Calculated properties

| Crystal | Symmetry | Case | Method | Calculated smallest valence-to-conduction band gap at the same k-point [eV] | lab value |
|---|---|---|---|---|---|
| BaCuSeF | P4/nmm | - | LDA (VWN) | 1.258 | band gap 3.0 eV (P4/nmm, 298 K, bulk, undoped) |
| rhombohedral Al₃GaAsSb₃ | R3m | +1.5% uniaxial strain along [1-100] | r2SCAN | 0.500 | - |
| PNO | I212121 | - | DD-r2SCANH | 9.046 | - |
| tetragonal ScMgNO | P4/mmm | at 5 GPa | HSE06 | 1.939 | - |